Simulation summary

At the PET-OMat-S (machine-learned potential) level, beta-carborundum shows a total energy with respect to the P63mc structure of -3.58 meV/atom.
At the PBE+D3(BJ) level, zinc-blende gallium mononitride shows a total energy with respect to the P63mc structure of -264.8 meV/atom.